Computed values

ordered In0.75Ga0.25P (P-43m) | PBEsol (remark: doubtful) | static dielectric constant 14.6
HfSe3SnTe (Cm), sheet, number of layers: 1 | PBE+D3(BJ) | formation energy -0.62 eV/atom
(110)-oriented ordered Ba0.5Ca0.5Si2 surface (C2221), slab thickness = 19.5 Å | BLYP (remark: doubtful: it includes the strain energy of another functional's geometry) | surface energy 0.39 J/m2
Pt2S5Se3Sn2, sheet | PBEsol | formation energy -0.40 eV/atom
BrClCuLi (P3m1) | PBE | mean electron effective mass 0.31 m_e
(11-20)-oriented AlAs3Ga2 surface (P3m1), slab thickness = 4.1 Å | r²SCAN | calculated band gap 2.00 eV
SnO2 (P63mc), sheet, 3 layers | LDA (remark: doubtful) | ionization energy 8.79 eV; vs lab value: SnO2 (P42/mnm): ionisation energy = 7.9 eV
PbS, sheet | HSE06@PBE | electron affinity 2.82 eV
AlIn2O6Sc (R3), Ti_Sc defect, site fraction 1/4 | PBEsol | substitution energy 2.00 eV
GeNa2S4Sr (I-42m) | PBEsol | mean electronic relative permittivity 4.594 | long-wavelength refractive index (mean over directions) 2.143 | birefringence (extraordinary less ordinary index) 0.051
(11-20)-oriented HfO3Zn surface (R3c), slab thickness = 7.9 Å | PBEsol | ionization energy 6.47 eV
MoNa4O8W (F-43m) | r²SCAN | hole mass (harmonic mean over directions) 4.956 m_e